According to r2SCAN meta-GGA, HfZrTi<sub>2</sub>Mo<sub>2</sub>N<sub>6</sub> [Pm] (biaxially strained by -2% in the (001) plane) has a volume per atom of 10.3 Å^3/atom.
According to PET-OMat-S (machine-learned potential), Co<sub>2</sub>Ni<sub>2</sub>GeSi<sub>3</sub> [Pm] has a volume per atom of 12.3 Å^3/atom.
At the GGA-PBE level, TaNbN<sub>2</sub> [Pmm2] ((001) biaxial strain, ε<sub>∥</sub> = +3%, ε<sub>⊥</sub> = 0) shows a theoretical energy gap of 0.00 eV.
According to r2SCAN meta-GGA, PbZrO<sub>3</sub> [P4mm] (biaxially strained by +3.6% in the (100) plane) (remark: doubtful) has a hole effective mass (harmonic mean over directions) of 0.625 m_0.